PBEsol ΔSCF on r2SCAN+rVV10 geometries run on clean hexagonal La2O3(0001), surface O atom (bonded to 3 La, and to Si of the adsorbate; 0.6 Å above the adsorbate-free surface's top heavy atom) beside intact adsorbed SiMe2(NMe2)2, surface coverage 0.83 nm⁻² (remark: its lab check passed, but had no case like this; the substrate's O line converged slowly; a little less sure, as it converged slowly) finished: oxygen 1s core-electron binding energy shift (ΔCEBE) from the same level in the substrate = 1.19 eV
HSE06 ΔSCF on r2SCAN geometries run on monoclinic HfO2 (P21/c, #14), Lu_{Hf}-Nb_{Hf} complex, charge 0, atom: O with 1 Nb at 1.89 Å, 1 Hf at 2.18 Å and 1 Lu at 2.21 Å, 1.9 Å from the defect (remark: such values missed their lab check) finished: O 1s BE shift referenced to the same crystallographic site in the pristine host = 0.20 eV, O 1s XPS chemical shift vs. the mean of all oxygen sites in the defect-free crystal = -0.06 eV